We ran r2SCAN+rVV10 on GaAlGeSiAs₂ in P3m1 and found that its density is 4.34 g cm⁻³, its energy above the lowest-energy combination of other phases is 27 meV atom⁻¹ and its cohesion energy is 3.95 eV/atom.
When BeB2ON2 in Cmc21 is calculated with r2SCAN, the atomic volume is 6 Å³/atom.